First-principles data

| Compound | Symmetry | System | Theory | Remark | Result |
|---|---|---|---|---|---|
| Ag-Pt compound AgPt3 | Pmmm | on the lattice of RhPt3 | HSE06 hybrid DFT | - | mean density of states in a window of roughly ±0.2 eV centred on EF 0.732 states/eV per atom; Fermi-surface average of vF 5.109 10⁵ m/s |
| zirconium silver silicide (Zr2AgSi) | P4/mmm | - | r2SCAN meta-GGA | - | mean density of states in a window of roughly ±0.2 eV centred on EF 0.730 states/eV per atom; Fermi-surface average of vF 3.889 10⁵ m/s; Drude ħω_p (rms average over x, y and z) 4.518 eV; free-carrier plasma energy in the ab plane 5.152 eV; bare c-axis plasma frequency ωp,c 2.855 eV; product of resistivity and electron mean free path, averaged over directions 11.72 10⁻¹⁶ Ω m² |
| titanium niobium silicide (Ti2NbSi2) | P4/mbm | -3% uniaxial strain along [110] | HSE12s+SOC | - | mean density of states in a window of roughly ±0.2 eV centred on EF 0.349 states/eV per atom; ΔE vs. the undeformed cell 12.86 meV per atom; uniaxial stress (tension positive) -9.267 GPa |
| silver lithium cadmium oxide (AgLiCdO2) | P3m1 | - | r²SCAN+D4 | - | mean density of states in a window of roughly ±0.2 eV centred on EF 0.393 states/eV per atom |
| Ga3AsSb2 | P-3m1 | - | OFR2 | - | mean density of states in a window of roughly ±0.2 eV centred on EF 0.443 states/eV per atom |
| WV3Si3Ge | Pm | - | HSE06 hybrid DFT | - | mean density of states in a window of roughly ±0.2 eV centred on EF 0.451 states/eV per atom |
| NiAs-type SnCu | - | - | optB88-vdW | - | mean density of states in a window of roughly ±0.2 eV centred on EF 0.334 states/eV per atom; Fermi-surface average of vF 11.15 10⁵ m/s |
| yttrium lutetium gallium nitride (Y2LuGaN) | P4/mmm | on the lattice of Y2ScGaN | OFR2 | - | mean density of states in a window of roughly ±0.2 eV centred on EF 0.369 states/eV per atom |
| tin germanide (Sn7Ge) | Cm | - | r²SCAN+SOC | - | mean density of states in a window of roughly ±0.2 eV centred on EF 0.051 states/eV per atom |
| Mo-Pt-Rh compound Mo6PtRh | Pm-3 | - | HSE03 | doubtful | mean density of states in a window of roughly ±0.2 eV centred on EF 0.797 states/eV per atom |
| Zn-Ir-Sn compound ZnIr2Sn2 | P-3m1 | on the lattice of MgIr2Sn2 | MS0 | - | mean density of states in a window of roughly ±0.2 eV centred on EF 0.440 states/eV per atom |
| NbW2S4Te2 | Cm | at 1.5 GPa | rVV10 | - | mean density of states in a window of roughly ±0.2 eV centred on EF 0.434 states/eV per atom |
| YNi4Ge | Cmmm | - | MS1 | - | mean density of states in a window of roughly ±0.2 eV centred on EF 0.632 states/eV per atom |
| Ba-In compound BaIn2 | Imma | -1.5% biaxial strain in the (001) plane | r2SCAN meta-GGA | - | mean density of states in a window of roughly ±0.2 eV centred on EF 0.204 states/eV per atom; ΔE vs. the undeformed cell 2.981 meV per atom; average in-plane stress (tensile positive) -0.982 GPa |
| yttrium carbide (Y3C) | Immm | - | PBEsol+SOC | - | mean density of states in a window of roughly ±0.2 eV centred on EF 1.314 states/eV per atom |
| Mg-Zr-Ir compound Mg3ZrIr4 | P4/mmm | on the lattice of Mg3TaIr4 | rev-vdW-DF2 | - | mean density of states in a window of roughly ±0.2 eV centred on EF 0.344 states/eV per atom |